CoBaSeSO₈ [No. 8], magnetic ordering: UUD | BEEF-vdW | largest single-site spin moment (m_max): 2.620 μ_B
Cu₃SbS₄ [No. 38], Ima2 ordered phase | BLYP (remark: doubtful: a label or description may not fit the structure that was computed) | near-Fermi-level density of states (DOS, window half-width ≈ 0.4 eV): 0.524 states/eV per atom
Ni₃PdTi₂HfP₄ [No. 6], under biaxial strain of -2% in the (001) plane | MGGAC | near-Fermi-level density of states (DOS, window half-width ≈ 0.4 eV): 0.314 states/eV per atom
Co5NiSi6 [C2/m] | PBEsol | theoretical electronic band gap: 0.00 eV